First-principles data

Q: What does PBEsol give for AlCuPtTi in F-43m?
A: The B0 is 180 GPa.

Task: estimate the PET-OMat-S (machine-learned potential) result for GaAgPt2 in P4/mmm.
Answer: B0 156 GPa

Task: estimate the PBEsol result for Nb6AgNaO16 in C2.
Answer: B0 116 GPa

Task: estimate the PBEsol result for TiNb2Co in Imm2.
Answer: B0 173 GPa